Computed values

According to r²SCAN+rVV10, HBr adsorbed on bare Ge(111), with adatoms and rest atoms (2×2) (coverage 0.60 per nm², intact) (remark: at best metastable, as a reacted form is lower in r2SCAN+rVV10) has a net QTAIM charge of the adsorbate of -0.16 e and an adsorption-induced vacuum level shift of 0.29 eV.